Simulation summary

| crystal | symmetry | system | method | density of electronic states g(E) within roughly 0.4 eV on either side of the Fermi level [states/eV per atom] |
|---|---|---|---|---|
| Al1 Ga1 La1 | P6_3/mmc | Pb dopant on a Ga site (Pb_Ga), 1 out of 8 | r2SCAN+SOC | 0.496 |
| CaPd2Au10 | P-1 | neutral Pd interstitial, 26-atom cell | r2SCAN | 0.323 |
| La9Co2Sn3 | P-3m1 | neutral La vacancy (14-fold site), 28-atom cell | HISS | 0.681 |
| Bi2Te3-type indium(III) telluride | - | Ta dopant on an In site (Ta_In), doped with 25% tantalum | rVV10 | 0.596 |
| ordered TiIn0.5Ga0.5 | P4/mmm | - | r2SCAN | 0.677 |
| Sb2 Ti8 Zn1 | P-1 | - | optB88-vdW | 1.164 |
| Se8 Ta5 | C2/m | - | TASK | 0.436 |
| S5 Se3 Ta1 W3 | Cm | - | LDA | 0.277 |